formula, symmetry, case, method, N(E) within ~0.4 eV of EF [states/eV per atom]
triclinic V₃TaNb₂C₆, P1̄, "niobium-site zirconium, 1 in every 4 substituted", r2SCAN meta-GGA, 0.423
Sc2Ti2BiSb, I4mm, -, r2SCAN meta-GGA, 1.056